## RbReO2Cl4 (space group P1)
DFT-r2SCAN results
crystallographic density Dx: 3.70 g/cc
energy relative to competing phases: 7 meV per atom
atomization energy per atom: 3.81 eV/atom

## N2 W1 Zn1 (space group R3m, #160)
r2SCAN+rVV10 results
crystallographic density Dx: 11.04 g/cc
energy relative to competing phases: 6 meV per atom
atomization energy per atom: 5.41 eV/atom

## B2 Cl8 Na1 Rb1 (space group R-3m, #166)
DFT-HSE06 results
calculated minimum direct band gap: 6.98 eV

## Al1 C1 Y1 (space group Cmcm, #63)
DFT-r2SCAN results
transport spin polarisation Pt (negative for minority spin): 0.0 %